DFT results

FeCrSiGe [P2_1, #4] / GGA-PBEsol / ΔE_f: -0.28 eV per atom